Calculated properties

At the ωB97X-D3(BJ) level, gaseous TiF4(thf)⁺ (doublet, in loosely held pieces, cation of: tetrafluoro(tetrahydrofuran)titanium) shows a Hirshfeld charge q(Ti) of 0.86 e, a lowest Hirshfeld partial charge on any F atom of -0.23 e, a Hirshfeld charge of the most positive fluorine atom of -0.18 e, a Hirshfeld spin population ρ_spin(Ti) of 0.00 and a Hirshfeld ρ_s per F atom of 0.00. According to r2SCAN+rVV10, one O2 molecule on free-standing nanoporous graphene (one C6 ring removed, 6 pore-edge C atoms replaced by N) (remark: r2SCAN+rVV10 missed its lab check on the few such cases measured) has a ΔE_TS for permeation (vs. free gas) of 0.045 eV, an energy of physisorption (negative if energetically favourable) of -0.153 eV and an energy barrier E_b for crossing the membrane from the physisorption well of 0.198 eV. At the binary-encounter-Bethe (BEB) theory on Hartree-Fock orbitals with an ωB97M-V threshold level, gaseous ZrCl4(AsH3) (name: (arsine)tetrachlorozirconium) (remark: not checked against measurements; Hartree-Fock's electronic state may differ from DFT's) shows a total cross section for ionization by electron impact at 100 eV of 19.3 Å², a total cross section for ionization by electron impact at 200 eV of 15.0 Å², a total cross section for ionization by electron impact at 500 eV of 8.58 Å² and a total cross section for ionization by electron impact at 1000 eV of 5.15 Å². At the rev-vdW-DF2//r2SCAN+rVV10 level, tetrakis(dimethylamido)hafnium adsorbed on a full inhibitor layer of ethanethiol (bound by EtSH + OH* → C2H5S* + H2O; 3.3 per nm²) on amorphous HfO2 surface bearing 6.7 OH groups per nm² (A = 1.19 nm² per cell) (remark: not checked against measurements; one patch of a glass that a learned potential made) shows an adsorption energy for molecular (undissociated) adsorption, negative if favorable of -0.68 eV. At the r2SCAN-D4//ωB97X-D3(BJ) level, the gas-phase dissociative electron attachment e⁻ + InH2(OH) → InH(OH) + H⁻ (remark: not checked against measurements) shows a thermodynamic threshold (T = 0 K) of 2.12 eV. According to r2SCAN on r2SCAN+rVV10 geometries, a surface O atom (bonded to 2 Si, and to Hf of the adsorbate; 1.5 Å below the adsorbate-free surface's top heavy atom; one of 2 alike) beside intact adsorbed HfBr4 on amorphous SiO2 with 4.1 Si-CH3 per nm² (coverage 0.69 per nm²) (remark: one small patch, and a learned potential made the glass) has a ground-state partial charge on O from Bader analysis of -1.61 e, a Bader charge on core-ionised O, counting the hole's positive charge of -0.93 e and an initial-state O 1s CLS range over like atoms (max − min) of 0.29 eV. At the PBE0-D3(BJ)//ωB97X-D3(BJ) level, the gas-phase dissociation N2 → N + N (parent molecule: nitrogen) (remark: not checked against measurements) shows a bond dissociation energy (BDE) at 0 K of 9.61 eV. According to PBEsol, zirconium tin carbide MAX phase in #194 (cell and coordinates from the r²SCAN meta-GGA) has a ρ₀λ product along a (constant mean free path approximation) of 12.8 ×10⁻¹⁶ Ω m², a product of bulk resistivity and electron mean free path for current along c, with constant mean free path of 22.5 ×10⁻¹⁶ Ω m² and a ρλ product (constant mean free path, from the direction-averaged conductivity) of 15.0 ×10⁻¹⁶ Ω m². According to r²SCAN, an O atom (neighbours Ga at 1.82 Å (which has 4 O), Ga at 1.92 Å (5 O), Zn at 1.92 Å (4 O)) in In-Ga-Zn oxide (amorphous, 2:1:2 metal atomic ratio) (quenched structure 1, no defects) (remark: not checked against measurements; a learned potential made the glass) has an O 1s binding energy shift in the initial-state approximation, relative to the O mean in the pristine film of 0.24 eV. According to HSE06 on r2SCAN+rVV10 geometries, a free-standing (100)-cut slab of Pbca TiO2 (brookite) containing 6 layers of metal atoms (Miller indices referred to a 9.2 × 5.4 × 5.1 Å cell, under +2% biaxial strain, clean surfaces) (remark: not checked against measurements; the k-mesh can miss a band edge) has an E_vac − E_VBM averaged over both surfaces of 8.89 eV, an E_ea averaged over the two sides of 5.05 eV and a calculated band gap (counting any surface states) of 3.84 eV. At the HSE06 (relaxed in HSE06) level, the F_O defect in melt-quenched amorphous InGaZnO4 (quench rate: 270 K/ps) (substituting for O that had Zn neighbors at 1.89, 1.95 and 2.10 Å and one In at 2.17 Å, Fermi energy at the conduction band edge, with respect to ½F2 and ½O2) (remark: a learned potential made the glass; not checked against measurements; one site in one model; includes a lasting rearrangement of the glass) shows an energy required to form the defect in charge state -1 of -0.35 eV. According to transition-state theory on rev-vdW-DF2//r2SCAN+rVV10, the reaction MoCl5 → MoCl4* + Cl* at a full inhibitor layer of benzaldehyde (bound by benzaldehyde → C7H5O* + ½ H2; 2.0 per nm²), less one molecule per cell, on bare (110) face of molybdenum (1.54 nm² supercell, gas pressure 10 Pa) (remark: not checked against measurements; an upper limit; with estimated vibrations) has a log10 of the reaction probability per impingement at T = 400 °C of 0.0. According to r²SCAN, RuAl (CsCl type) (1 0 0) APB, Al-rich, displacement vector 1/2[1 -1 1] (remark: not checked against measurements) has an anti-phase boundary energy with μ_Al set to that of elemental aluminum of -1.465 J/m^2. According to PBEsol, randomly distributed Al vacancies in IrAl in #221 (6.1 defects per 100 lattice sites, i.e. 12% of the Al sublattice) has a root mean square deviation (RMSD) of atomic positions from the lattice sites of 0.06 Å and a largest principal strain against the perfect crystal at equal volume (in any cell, uncertain by up to 2 points) of 0.2 %. According to optB88-vdW//rev-vdW-DF2, cyclo[CCCHCHCH] adsorbed on Al-terminated γ-TiAl(110) (remark: the same calculation in rev-vdW-DF2 missed its lab check) has a formation energy referenced to gas-phase CH4 and H2 of 5.29 eV. At the r2SCAN-D4/SMD//B3LYP-D4 level, H3PO4-induced B–O bond rupture in aqueous solution for the borosilicate glass model B(OH)2-OSi(OH)3 (plus 3 explicit H2O, etchant conc. 1 M, proceeding associatively) (remark: this method missed its lab check; the change with temperature is unreliable) shows a log₁₀(k_TST/s⁻¹) per bond (80 °C, [etchant] = 1 M) of 5.0 and a log₁₀(k_TST/s⁻¹) per bond (160 °C, [etchant] = 1 M) of 4.5. According to r2SCAN on r2SCAN+rVV10 geometries, an I atom (bonded to Hf, and to 2 Ir of the surface; one of 2 alike) of intact adsorbed HfI4 on p(2×2)-O/Ir(111) (0.25 ML, fcc hollow) (θ = 0.98 nm⁻²) (remark: partly dissociated, with a bond stretched by over 18%; at best metastable, as a reacted form is lower; a bond of the surface opens) has a ground-state partial charge on I from Bader analysis of -0.12 e, a Bader charge on core-ionised I, counting the hole's positive charge of 0.11 e, an increase in the adsorbate's Bader electron population with the core hole (an overestimate of the charge transfer) of 0.83 and an initial-state I 3d5/2 CLS range over like atoms (max − min) of 0.05 eV. According to transition-state theory with Eckart tunneling on PW6B95-D3(BJ)//ωB97X-D3(BJ), the protonolysis reaction TaF5 + CH3CH(CH3)OH → Ta(CH3CH(CH3)O)F4 + HF in the gas phase (remark: the same calculation in ωB97M-V missed its lab check on rates; overstated, as the saddle lies below the reactants) has a common logarithm of the high-pressure limiting rate coefficient in cm³ molecule⁻¹ s⁻¹ at 100 °C of -13.6, a common logarithm of the high-pressure limiting rate coefficient in cm³ molecule⁻¹ s⁻¹ at 200 °C of -13.9, a common logarithm of the high-pressure limiting rate coefficient in cm³ molecule⁻¹ s⁻¹ at 300 °C of -14.1 and a common logarithm of the high-pressure limiting rate coefficient in cm³ molecule⁻¹ s⁻¹ at 400 °C of -14.2. At the r2SCAN+rVV10 level, Pt(MeCp)Me3 adsorbed on β-Si3N4(0001) with 6.0 NH2 and 6.0 NH per nm² (undissociated, 0.67 molecules/nm²) shows a surface deformation energy of 0.01 eV, an adsorbate distortion energy of 0.02 eV, an adsorbate-surface interaction energy relative to the deformed fragments of -0.66 eV and an E_ads,nl (nonlocal dispersion part of the adsorption energy) of -0.43 eV. According to r2SCAN+rVV10, the etch step (*Ge)(*Si)(*SiF)SiF + F2(g) → (*Ge)(*SiF)SiF2 + *SiF (F2 breaking the Si-Si back bond; Ge in place of one of the site's Si neighbours) on (100) silicon with a 2×1 dimer reconstruction and every dimer atom singly F-terminated (simulation cell of 1.18 nm²) has a change in supercell dipole along the outward surface normal, from the pre-reaction surface to the post-reaction surface free of gaseous products of -0.06 e Å. At the scalar-relativistic r2SCAN level, a single gas-phase pair of neutral H and S atoms (lowest state found, head-on (180° c.m. scattering), c.m. energies) (remark: not checked against measurements) shows an internuclear separation at closest approach for E = 1000 eV of 0.1177 Å and an internuclear separation at closest approach for E = 3000 eV of 0.0543 Å. According to r²SCAN, the γ-line for a rigid shift of 1/6[11-2] on the (111) plane of silicon carbide in #216 (glide set, ε_xx = ε_yy = −2% with z along the slip-plane normal) has a magnitude of the slip displacement vector of 1.743 Å. At the PBE0-D3(BJ)//ωB97X-D3(BJ) level, the gas-phase dissociative ionization e⁻ + ZnMe2(PH3) → ZnMe2⁺ + PH3 + 2 e⁻ (remark: not checked against measurements) shows a thermodynamic threshold (T = 0 K) of 8.89 eV. At the RPBE ΔSCF on r2SCAN+rVV10 geometries level, a Ga atom (bonded to 3 I) of gaseous gallium triiodide (GaI3) (isolated gas-phase molecule) (remark: its lab check passed, but lacked some of these elements) shows a chemical shift of the Ga 2p3/2 binding energy referenced to Ga bonded to 3 C in trimethylgallium (TMG) vapor of 1.85 eV. According to ωB97M-V//ωB97X-D3(BJ), the gas-phase dissociative ionization e⁻ + AlMeBr → AlBr⁺ + CH3 + 2 e⁻ (remark: not checked against measurements) has a thermodynamic threshold (T = 0 K) of 10.44 eV. At the HSE06 level, B2 CaHg (cell and coordinates from the r²SCAN meta-GGA) shows an average carrier speed at the Fermi level of 10.9 ×10⁵ m/s. At the r²SCAN level, Si (Fd-3m) with Ga on 1.85% of the Si sites (9.2×10²⁰ cm⁻³) (periodic array of neutral dopants, at the undoped r2SCAN lattice, no spin-orbit coupling) (remark: not checked against measurements) shows a hole Fermi energy E_v − E_F of the undoped host at equal hole density in the rigid-band approximation of 0.286 eV and a Fermi-level density of states N(E_F) for the same number of holes in rigid host bands of 5.1e+21 per eV per cm³. According to rev-vdW-DF2//r2SCAN+rVV10, the reaction Cl(g) → Cl(surface) on initially clean Cu(100) after adsorption of 11.8 Cl atoms per nm² (surface area of 1.01 nm² per cell) (remark: r2SCAN+rVV10 missed its lab check; a rebuilt layer, which a real surface needn't reach) has a mean differential reaction energy over the range from zero to this coverage of -3.01 eV. At the harmonic transition-state theory on r2SCAN+rVV10//rev-vdW-DF2 level, the reaction CHCHCHCHCH* + O* → CHCHCHCHC* + OH* on W(110) (remark: the same calculation in rev-vdW-DF2 missed its lab check on barriers) shows a log10 of the forward rate constant in s⁻¹ at 200 °C, per site at unit coverages of 0.3, a log10 of the forward rate constant in s⁻¹ at 300 °C, per site at unit coverages of 2.5, a log10 of the forward rate constant in s⁻¹ at 400 °C, per site at unit coverages of 4.1 and a log10 of the reverse rate constant in s⁻¹ at 300 °C, per site at unit coverages of 9.0. At the HSE06 + transition-state theory with r2SCAN prefactors level, V_O in amorphous In-Ga-O (In:Ga = 1:2 at. ratio) (realization no. 3 of the 180-atom cell) (remark: a learned potential made the glass; not checked against measurements) shows a log₁₀(D / cm² s⁻¹) at 100 °C for E_F = E_CBM, including trapping at q = 0 of -14.7, a log₁₀(D / cm² s⁻¹) at 200 °C for E_F = E_CBM, including trapping at q = 0 of -11.7, a log₁₀(D / cm² s⁻¹) at 300 °C for E_F = E_CBM, including trapping at q = 0 of -9.9 and a log₁₀(D / cm² s⁻¹) at 400 °C for E_F = E_CBM, including trapping at q = 0 of -8.7. According to LDA, Ba-substituted perovskite SrTiO3 (4 Ba on Sr sites per 8 formula units) (one quasi-random cell, (001) film at 0% biaxial strain, space group Cc, pseudocubic axes a ≤ b) (remark: the same calculation in r2SCAN+rVV10 missed its lab check; for one orientation of the dopants; the cell is polar, so this may be a frozen ferroelectric's response; r2SCAN+rVV10 missed a lab check of how strain shifts anatase's soft mode; omits the quantum motion that keeps real SrTiO3 non-polar) has an ω_soft (E ∥ a) of 79 cm-1, a frequency of the soft mode polarized along b of 79 cm-1, a frequency of the soft mode polarized along c of 79 cm-1, a soft-mode fraction of the ionic dielectric constant along a of 0.17, a b-axis soft-mode contribution normalized to the b-axis ionic dielectric constant of 0.17 and a soft-mode fraction of the ionic dielectric constant along c of 0.60. According to r2SCAN+rVV10, h-BN-like layered hexagonal ZnO (layers held flat) (0% biaxial strain relative to the wurtzite phase's (0001) plane) (remark: not checked against measurements) has a cell length a of 3.225 Å and a unit-cell parameter c of 4.827 Å.